Calculated properties

We ran PBEsol on r2SCAN geometries on W diffusion via vacancies in WC (tungsten carbide) (space group P-6m2) (diffusion of the material's own atoms) (remark: not checked against measurements; activation energies built on it missed their lab check) and found that its migration barrier (in all three dimensions) is 4.06 eV.